DFT results

We ran HSE06 on LaAuSe₂ (Pnnm) and found that its density is 7.119 g/cm³, its mean distance to the nearest neighbour is 2.589 Å, its lattice constant a is 6.589 Å, its lattice constant b is 7.583 Å, its lattice constant c is 4.611 Å and its mean distance from the Se site to its first shell of neighbours is 2.440 Å.
We ran r2SCAN on Mn₃WV₈ (P4̄m2) (remark: doubtful) and found that its density is 7.556 g/cm³, its mean distance to the nearest neighbour is 2.579 Å, its lattice constant a is 4.891 Å, its lattice constant c is 6.948 Å, its mean distance from W to its 16 nearest neighbours is 2.903 Å and its mean distance from Mn to its 16 nearest neighbours is 2.904 Å.
We ran PBEsol on Ag₂CdSnBr₆ (R3) and found that its density is 5.450 g/cm³, its mean distance to the nearest neighbour is 2.775 Å, its lattice constant a is 7.091 Å, its lattice constant c is 19.44 Å and its mean distance from the Ag site to its 6 nearest neighbours is 2.839 Å.
When Mo₂NiRh (Pmm2) is calculated with PBEsol, the density is 10.83 g/cm³, the mean distance to the nearest neighbour is 2.641 Å, the lattice constant a is 2.676 Å, the lattice constant b is 4.295 Å, the lattice constant c is 4.715 Å and the mean distance from the Ni site to its 12 nearest neighbours is 2.669 Å.
We ran r2SCAN on Zn₄SeS₂Te (I4̄) and found that its density is 4.934 g/cm³, its mean distance to the nearest neighbour is 2.396 Å, its lattice constant a is 5.643 Å, its lattice constant c is 11.25 Å, its mean distance from Se to its 4 nearest neighbours is 2.473 Å and its mean distance from S to its 4 nearest neighbours is 2.354 Å.
We ran r2SCAN on Zn₂GeSe₄ (I4̄2m) and found that its density is 5.023 g/cm³, its mean distance to the nearest neighbour is 2.398 Å, its lattice constant a is 5.699 Å, its lattice constant c is 10.57 Å and its mean distance from Zn to its 4 nearest neighbours is 2.459 Å.
We ran r2SCAN on BaSnO3 (Pnma) and found that its density is 5.524 g/cm³, its mean distance to the nearest neighbour is 2.093 Å, its lattice constant a is 13.73 Å, its lattice constant b is 4.203 Å, its lattice constant c is 6.334 Å and its mean distance from Sn to its 4 nearest neighbours is 2.017 Å. Measurements on BaSnO3 (perovskite type, Pm-3m) find a density of 7.232 g/cm³ (X-ray cell volume).
We ran r2SCAN on SiGe (Pmna) and found that its density is 3.910 g/cm³, its mean distance to the nearest neighbour is 2.382 Å, its lattice constant a is 3.925 Å, its lattice constant b is 7.852 Å, its lattice constant c is 5.551 Å and its mean distance from Si to its 4 nearest neighbours is 2.378 Å.
When Sn₂HfGeP₄ (Cm) is calculated with HSE06, the density is 4.830 g/cm³, the mean distance to the nearest neighbour is 2.408 Å, the lattice constant a is 11.10 Å, the lattice constant b is 7.036 Å, the lattice constant c is 6.390 Å and the β of the conventional cell is 122.4 °.
When Zr2O (P-3m1) is calculated with r2SCAN, the density is 6.824 g/cm³, the mean distance to the nearest neighbour is 2.321 Å, the lattice constant a is 3.275 Å, the lattice constant c is 5.199 Å and the mean distance from the Zr site to its 3 nearest neighbours is 2.321 Å.
We ran r2SCAN on In₃AlP₄ (I4̄2m) and found that its density is 4.232 g/cm³, its mean distance to the nearest neighbour is 2.445 Å, its lattice constant a is 5.796 Å, its lattice constant c is 11.57 Å and its mean distance from the P site to its 4 nearest neighbours is 2.510 Å.
We ran r2SCAN on BaAgN₂ (P4/mmm) and found that its density is 6.497 g/cm³, its mean distance to the nearest neighbour is 2.291 Å, its lattice constant a is 4.181 Å, its lattice constant c is 3.994 Å and its mean distance from the N site to its 2 nearest neighbours is 2.091 Å.
When ZnCd₃S₂Te₂ (Fmm2) is calculated with r2SCAN, the density is 5.287 g/cm³, the mean distance to the nearest neighbour is 2.522 Å, the lattice constant a is 8.596 Å, the lattice constant b is 8.722 Å, the lattice constant c is 12.10 Å and the mean distance from the Zn site to its 4 nearest neighbours is 2.504 Å.
When SrCaZn₄Bi₄ (C2/m) is calculated with PBEsol, the density is 7.374 g/cm³, the mean distance to the nearest neighbour is 2.864 Å, the lattice constant a is 17.16 Å, the lattice constant b is 4.577 Å, the lattice constant c is 7.908 Å and the β of the conventional cell is 117.3 °.
We ran r2SCAN on Mo5W3 (P4/mmm) and found that its density is 13.60 g/cm³, its mean distance to the nearest neighbour is 2.734 Å, its lattice constant a is 3.157 Å, its lattice constant c is 12.63 Å and its mean distance from the Mo site to its first shell of neighbours is 2.893 Å.
We ran r2SCAN on CaNi₂InZn₂ (P3̄m1) and found that its density is 6.397 g/cm³, its mean distance to the nearest neighbour is 2.603 Å, its lattice constant a is 4.214 Å, its lattice constant c is 6.804 Å and its mean distance from the In site to its 12 nearest neighbours is 2.756 Å.
When Rb₂KTlCl₄ (P2/m) is calculated with r2SCAN, the density is 3.378 g/cm³, the mean distance to the nearest neighbour is 3.215 Å, the lattice constant a is 7.932 Å, the lattice constant b is 4.589 Å, the lattice constant c is 7.965 Å and the β of the conventional cell is 109.4 °.
When Cd₂Hg₄Se₃S₃ (P1) is calculated with r2SCAN, the density is 6.840 g/cm³, the mean distance to the nearest neighbour is 2.581 Å, the lattice constant a is 6.976 Å, the lattice constant b is 7.390 Å, the lattice constant c is 7.392 Å and the mean distance from S to its 4 nearest neighbours is 2.563 Å.
When BaLa₂YRu (P4/mmm) is calculated with r2SCAN, the density is 5.518 g/cm³, the mean distance to the nearest neighbour is 3.059 Å, the lattice constant a is 5.628 Å, the lattice constant c is 5.749 Å and the mean distance from the Ba site to its 12 nearest neighbours is 4.008 Å.
We ran PBEsol on Cu2As (Immm) and found that its density is 7.883 g/cm³, its mean distance to the nearest neighbour is 2.437 Å, its lattice constant a is 3.181 Å, its lattice constant b is 4.089 Å, its lattice constant c is 6.544 Å and its mean distance from the Cu site to its 9 nearest neighbours is 2.578 Å.
We ran HSE06 on AuCd₂GaTe₄ (I4̄2m) and found that its density is 6.375 g/cm³, its mean distance to the nearest neighbour is 2.710 Å, its lattice constant a is 6.405 Å, its lattice constant c is 12.72 Å and its mean distance from the Au site to its 4 nearest neighbours is 2.767 Å.
We ran r2SCAN on YIn2AlN4 (Pm) and found that its density is 5.672 g/cm³, its mean distance to the nearest neighbour is 2.042 Å, its lattice constant a is 5.458 Å, its lattice constant b is 3.483 Å, its lattice constant c is 6.184 Å and its β of the conventional cell is 90.61 °.
We ran r2SCAN on CSi₄ (R3̄m) and found that its density is 2.584 g/cm³, its mean distance to the nearest neighbour is 2.085 Å, its lattice constant a is 3.527 Å, its lattice constant c is 44.49 Å and its mean distance from the C site to its 4 nearest neighbours is 2.061 Å.
We ran r2SCAN on Ga₂LuAlS₆ (R3) and found that its density is 4.539 g/cm³, its lattice constant a is 6.284 Å, its lattice constant c is 17.13 Å and its mean distance from the Ga site to its 6 nearest neighbours is 2.534 Å.
We ran r2SCAN on Sr₇CaAs₄ (R3m) and found that its density is 2.988 g/cm³, its mean distance to the nearest neighbour is 3.016 Å, its lattice constant a is 9.062 Å, its lattice constant c is 22.34 Å and its mean distance from the As site to its 6 nearest neighbours is 3.055 Å.
We ran r2SCAN on Hf₈Rh₂AgAu (I4/mmm) and found that its density is 13.74 g/cm³, its mean distance to the nearest neighbour is 2.901 Å, its lattice constant a is 4.574 Å, its lattice constant c is 22.40 Å, its mean distance from Au to its 12 nearest neighbours is 3.067 Å and its mean distance from Ag to its 12 nearest neighbours is 3.067 Å.
We ran r2SCAN on Zn2HgS3 (I212121) and found that its density is 6.094 g/cm³, its mean distance to the nearest neighbour is 2.410 Å, its lattice constant a is 3.932 Å, its lattice constant b is 6.621 Å, its lattice constant c is 17.90 Å and its mean distance from the S site to its 4 nearest neighbours is 2.454 Å.
We ran r2SCAN on CdHgSe₂ (P3m1) (m/n superlattice, m = 2, n = 2) and found that its density is 6.690 g/cm³, its mean distance to the nearest neighbour is 2.665 Å, its lattice constant a is 4.357 Å, its lattice constant c is 14.22 Å, its mean distance from Cd to its 4 nearest neighbours is 2.660 Å and its mean distance from Hg to its 4 nearest neighbours is 2.675 Å.
When BaSe3 (Aea2) is calculated with r2SCAN, the density is 4.756 g/cm³, the mean distance to the nearest neighbour is 2.597 Å, the lattice constant a is 7.361 Å, the lattice constant b is 8.918 Å, the lattice constant c is 7.962 Å and the mean distance from Se to its nearest neighbour is 2.371 Å. Experiment gives BaSe3 (BaS3 type, P-421m) a density of 5.52 g/cm³ (X-ray powder diffraction).
When Ag2As (P4/nmm) is calculated with r2SCAN, the density is 8.581 g/cm³, the mean distance to the nearest neighbour is 2.690 Å, the lattice constant a is 4.117 Å, the lattice constant c is 6.638 Å and the mean distance from the Ag site to its first shell of neighbours is 2.892 Å.
When PdCd (Pm-3m) is calculated with r2SCAN, the density is 10.71 g/cm³, the mean distance to the nearest neighbour is 2.804 Å, the lattice constant a is 3.237 Å and the mean distance from the Cd site to its 8 nearest neighbours is 2.804 Å.
We ran r2SCAN on Ag₃AlGa₂O₆ (C2/m) and found that its density is 6.964 g/cm³, its mean distance to the nearest neighbour is 1.980 Å, its lattice constant a is 5.109 Å, its lattice constant b is 8.849 Å, its lattice constant c is 6.412 Å and its β of the conventional cell is 105.4 °.